DFT results

At the PBEsol level, Hf2N (space group I41/amd) shows a ΔE relative to P-3m1 of 7.45 meV atom⁻¹.
At the PBEsol level, BeZn2Te3 (space group P3m1) (at 2 GPa) shows a volume of 25 Å^3/atom.
According to r2SCAN, MgTi2Pd3 (space group P4/mmm) (keeping the MgSc2Pd3 lattice) has a calculated energy band gap of 0.0 eV.
According to HSE06, Ta2MoN3 (space group R32) (ε = +2% along [0001], all other strain components zero) (remark: without LO-TO splitting) has an ω_max(Γ) of 578 1/cm.
At the r2SCAN level, PtPdSi (space group P4/nmm) shows a crystal density of 12.54 g cm⁻³, an average distance from each atom to its closest neighbor of 2.351 Å, a lattice parameter a of 3.740 Å, a c-axis lattice parameter of 6.240 Å and a mean Pd-site bond distance (CN = 12) of 2.702 Å.
At the MS-B86bl level, Ta3TiRh2 (space group P4mm) shows a heat of formation of -0.4 eV/atom.
According to evGW0@r²SCAN, Sr2Ta2O7 (space group Cmcm) has a calculated minimum direct energy gap of 5.042 eV. In experiments on Sr2Ta2O7 (Cmcm), the band gap is 4.6 eV (powder).
At the PBEsol level, wolframite InTaO4 (uniaxial strain ε = +1% along [010]) shows an ε_s of 18.
At the r²SCAN+rVV10 level, Ta2CrFe (space group Fm-3m) (+2% biaxial strain in the (001) plane) shows an electronic density of states near the Fermi level (within about 0.2 eV) of 0.306 states/eV per atom, an average band velocity magnitude at E_F of 3.840 10⁵ m/s, a strain energy of 18.64 meV atom⁻¹ and a mean biaxial stress (tension positive) of 10.19 GPa.
At the HSE06 level, MgYScNi2 (space group I-4m2) shows a volume of 19 Å^3/atom.
At the HSE06 level, AlPtCu4 (space group F-43m) shows a calculated energy band gap of 0.0 eV.
At the MACE-MPA-0 (machine-learned potential) level, CaB2SiO6 (space group R-3) shows a volume of 10 Å^3/atom.